DFT results

HfWO₄ (100) surface (No. 129), slab thickness = 5.3 Å; PBEsol (remark: doubtful: the cells may differ in a second way, such as a distortion that only some of them made, so their differences needn't come from the stated change); work function: 3.35 eV
In₂PSb (101̄0) surface (No. 164), slab thickness = 6.9 Å; HSE06; work function: 4.02 eV
LaRhGa₃ (100) surface (No. 107), slab thickness = 6.4 Å; HISS; work function: 3.96 eV
TaMnFeSn (F-43m), (110) surface, 10.7 Å film; r2SCAN; work function: 4.57 eV
Ti₂GaN, (112̄0) surface slab, thickness: approx. 9 Å, indexing: ordered cell, substitution: Fe for outermost Ti; HSE06 (remark: doubtful); work function: 4.23 eV
SrPdNiAl₅ (100) surface (No. 44), slab thickness = 10.1 Å; HSE06; work function: 3.95 eV
ZnInF₆ (112̄0) surface (No. 148), slab thickness = 5.3 Å; PBEsol; work function: 9.80 eV
NbW2 (Cmmm), (100) surface, 6.4 Å film; r2SCAN+rVV10; work function: 4.16 eV